Within DD-r2SCAN, Li_Al in aluminium nitride (global-minimum configuration found for each charge state) (remark: not checked against measurements) is found to have an acceptor level (0/-) above E_v of 1.61 eV, a pressure coefficient of ε(0/-1) − E_V of -5 meV/GPa and a ∂(E_CBM − ε(0/-1))/∂P of 49 meV/GPa.
Within DD-r2SCAN, Fe_i in β-trisilicon tetranitride (total magnetic moment 3 μB for q = +1 and 2 μB for q = 0) is found to have a donor level (+/0) above E_v of 5.52 eV and a donor level (+/0) below E_c of 1.44 eV.
W on Ca's site in CaF2 [Fm-3m] was studied in DFT-HSE06 (remark: spin-orbit coupling matters here, and is left out; less sure for a partly filled d or f shell; the carriers may be the host's own; a charge may not be stable; the host's gap may be too narrow), where its transition level (4+/3+) above E_v equals 1.70 eV and its transition level (4+/3+) below E_c equals 7.74 eV.
Fe_i in cuprite (dicopper oxide) was studied in r2SCAN with HSE06 band edges (remark: a lower state may be missing; spin-orbit coupling matters here, and is left out; less sure for a partly filled d or f shell), where its double donor level (2+/+) above E_v equals 0.47 eV and its double donor level (2+/+) below E_c equals 1.56 eV.
Within rev-vdW-DF2, N_Mo defect in a free-standing MoSi2N4 monolayer (remark: such values missed their lab check) is found to have a donor level (+/0) above E_v of 0.01 eV, a donor level (+/0) below E_c of 1.76 eV, a (+1/0) charge transition level relative to the vacuum level of -5.57 eV, an acceptor level (0/-) above E_v of 0.94 eV, an acceptor level (0/-) below E_c of 0.83 eV and a (0/-1) charge transition level relative to the vacuum level of -4.64 eV.
an extra Al atom in amorphous MgAl2O4 (mean over cells' lowest sites) was studied in r2SCAN+rVV10 on r2SCAN geometries (remark: not checked against measurements; a learned potential made the glass; a charge between them is left out, as it didn't stay on the guest), where its transition level (3+/+) above E_v equals 3.35 eV.
Ru_i in monoclinic arsenic(III) selenide was studied in G0W0@r2SCAN + r2SCAN+rVV10 relaxation energies (remark: a lower state may be missing; less sure for a partly filled d or f shell; a charge may not be stable; not converged with the cell's size; not checked against measurements), where its double donor level (2+/+) above E_v equals 0.97 eV, its donor level (+/0) above E_v equals 1.02 eV, its acceptor level (0/-) above E_v equals 1.37 eV and its double acceptor level (-/2-) above E_v equals 1.44 eV.
Within DFT-r2SCAN, an extra Ge atom in amorphous SiO2 (mean over cells' lowest sites) (remark: not checked against measurements; a learned potential made the glass; charge or spin leaves the guest in some cells; inside a band) is found to have a triple donor level (3+/2+) above E_v of -1.40 eV.
Within r2SCAN+rVV10, Ge_Ga defect in a free-standing GaSe monolayer (remark: such values missed their lab check) is found to have a donor level (+/0) above E_v of 1.55 eV, a donor level (+/0) below E_c of 1.04 eV, a (+1/0) charge transition level relative to the vacuum level of -4.53 eV, an acceptor level (0/-) above E_v of 2.02 eV, an acceptor level (0/-) below E_c of 0.57 eV and a (0/-1) charge transition level relative to the vacuum level of -4.07 eV.
As_i in ordered Sc0.125Al0.875N [Cm, no. 8] (alloy with an ordered atomic arrangement) was studied in DFT-HSE06 (remark: a lower state may be missing; the host's gap may be too narrow; this method missed its lab check), where its transition level (3+/+) above E_v equals 2.10 eV, its transition level (3+/+) below E_c equals 3.27 eV, its donor level (+/0) above E_v equals 2.22 eV, its donor level (+/0) below E_c equals 3.15 eV, its acceptor level (0/-) above E_v equals 3.54 eV and its acceptor level (0/-) below E_c equals 1.84 eV.
The As_N–V_Ga complex in gallium(III) nitride (total magnetic moment 1 μB for q = 0 and 0 μB for q = -1) was studied in DFT-HSE06 (remark: the same atoms are lower as another defect; it has rearranged away from the named sites; one charge is never the lowest (negative U)), where its acceptor level (0/-) above E_v equals 2.96 eV and its acceptor level (0/-) below E_c equals 0.26 eV.
Bi_S in free-standing monolayer 1T-HfS2 was studied in r2SCAN+rVV10 + spin-orbit coupling (remark: such values missed their lab check), where its acceptor level (0/-) above E_v equals 1.45 eV, its acceptor level (0/-) below E_c equals 0.11 eV and its (0/-1) charge transition level relative to the vacuum level equals -5.19 eV.
P_i in γ-indium(II) selenide was studied in DD-RSH-CAM (remark: a lower state may be missing; this method missed its lab check), where its donor level (+/0) above E_v equals 0.53 eV, its donor level (+/0) below E_c equals 0.92 eV, its acceptor level (0/-) above E_v equals 0.82 eV and its acceptor level (0/-) below E_c equals 0.63 eV.
Within DFT-HSE06, vanadium at the titanium position in anatase titania [I41/amd, no. 141] (remark: less sure for a partly filled d or f shell; the host's gap is unsure; this method missed its lab check) is found to have a donor level (+/0) above E_v of 2.09 eV, a donor level (+/0) below E_c of 1.59 eV, an acceptor level (0/-) above E_v of 2.88 eV and an acceptor level (0/-) below E_c of 0.80 eV.
Within DD-r2SCAN, B_i in cubic boron nitride (global-minimum configuration found for each charge state) (remark: not checked against measurements) is found to have a transition level (3+/+) above E_v of 2.55 eV, a pressure coefficient of ε(+3/+1) − E_V of 10 meV/GPa and a ∂(E_CBM − ε(+3/+1))/∂P of -6 meV/GPa.
Cu on Zr's site in HfZrO4 [P21] (an ordered alloy) was studied in DFT-HSE06 (remark: less sure for a partly filled d or f shell; the carriers may be the host's own; a charge may not be stable; the host's gap may be too narrow; this method missed its lab check), where its transition level (3+/+) above E_v equals 0.75 eV and its transition level (3+/+) below E_c equals 4.99 eV.
K_Bi in Aurivillius-phase SBT [Cmc21, no. 36] was studied in DFT-HSE06 (remark: a charge may not be stable; the carriers may be the host's own; the host's gap is unsure), where its transition level (4+/3+) above E_v equals 0.09 eV and its transition level (4+/3+) below E_c equals 3.69 eV.
Within HISS, C on Si's site next to interstitial H in 4H-SiC [P63mc] (on the quasi-cubic site of Si, net spin 1 μB at charge 0 and 0 μB at charge -1) (remark: this method missed its lab check) is found to have an acceptor level (0/-) above E_v of 2.99 eV and an acceptor level (0/-) below E_c of 0.69 eV.
Within r2SCAN with HSE06 band edges, interstitial Fe in C [Fd-3m] (remark: a lower state may be missing; less sure for a partly filled d or f shell; a charge may not be stable; an unsure finite-size correction; the host's gap may be too narrow) is found to have a double donor level (2+/+) above E_v of 0.26 eV and a double donor level (2+/+) below E_c of 5.04 eV.
Within r2SCAN+rVV10 + spin-orbit coupling, substitutional defect Ni_Te in an unsupported 2H-MoTe2 sheet one monolayer thick (remark: such values missed their lab check) is found to have a double acceptor level (-/2-) above E_v of 1.52 eV, a double acceptor level (-/2-) below E_c of -0.48 eV and a (-1/-2) charge transition level relative to the vacuum level of -3.42 eV.
Within DFT-HSE06, Ti on Ga's site next to interstitial O in β-Ga2O3 [C2/m] (in its lowest form at each charge) (remark: the pair may not be bound; not checked against measurements) is found to have a double donor level (2+/+) above E_v of 0.72 eV, a pressure coefficient of ε(+2/+1) − E_V of -8 meV/GPa and a ∂(E_CBM − ε(+2/+1))/∂P of 55 meV/GPa.
Within G0W0@r2SCAN + r2SCAN+rVV10 relaxation energies, Ge_Se in 2H-molybdenum(IV) selenide (remark: not converged with the cell's size; not checked against measurements) is found to have a double acceptor level (-/2-) above E_v of 1.10 eV.
Within DFT-HSE06, the La_Hf–H_i complex in monoclinic hafnium dioxide (total magnetic moment 2 μB for q = +2 and 1 μB for q = +1) (remark: the same atoms are lower as another defect; the host itself traps this carrier about as well) is found to have a double donor level (2+/+) above E_v of 0.27 eV and a double donor level (2+/+) below E_c of 5.45 eV.
Interstitial Sc in diamond cubic Si [Fd-3m] (net spin 0 μB at charge +3 and 1 μB at charge +2) was studied in HISS (remark: this method missed its lab check), where its triple donor level (3+/2+) above E_v equals 0.24 eV and its triple donor level (3+/2+) below E_c equals 1.18 eV.